DFT results

formula	space group	case	functional	remark	formation enthalpy [eV]
Zn6CuV	P4/mmm	Va_V×, 32-atom cell, from the pure elements	BEEF-vdW	doubtful: it includes the strain energy of another functional's geometry	-0.20
C3N	Cmmm	C_N×, 32-atom cell, C-rich	rev-vdW-DF2	doubtful: it includes the strain energy of another functional's geometry	3.27
Cd7S4Se3	R3m	Vac_Cd× (site 3 of 7), 42-atom cell, from the pure elements	DFT-PBEsol	-	3.86
Al4Au3Sr2Sb	P-4m2	Vac_Au× (4-fold site), 30-atom cell, from the pure elements	DFT-PBEsol	doubtful	1.03
L12 Ir3Sc	Pm-3m	Sc_Ir×, 32-atom cell, Sc-rich	DFT-PBEsol	-	-0.91
CaBi2O6	P-31m	neutral He interstitial, 27-atom cell, from the pure elements	DFT-r2SCAN	-	0.71
SnCa3	P63/mmc	Sn_i×, 24-atom cell, Sn-rich	DFT-HSE06	doubtful: it includes the strain energy of another functional's geometry	-0.14
Ag7Rh	Fm-3m	Ag_Rh×, 32-atom cell, Ag-rich	SevenNet-l3i5 (machine-learned potential)	-	-0.12
AuLi7N2	Cmmm	Vac_Li× (12-fold site), 40-atom cell, from the pure elements	SevenNet-0 (machine-learned potential)	-	2.10
Sr2SnGe2	P4/mbm	neutral Ge-on-Sn antisite, 30-atom cell, from the pure elements	optB88-vdW	doubtful: it includes the strain energy of another functional's geometry	0.27
In3Al2N5	Imm2	neutral In vacancy (site 2 of 2), 30-atom cell, from the pure elements	DFT (LDA)	doubtful: it includes the strain energy of another functional's geometry	6.75
Al3GaIn3As7	Imm2	Vac_Al× (site 2 of 3), 28-atom cell, from the pure elements	DFT-HSE06	doubtful: it includes the strain energy of another functional's geometry	4.69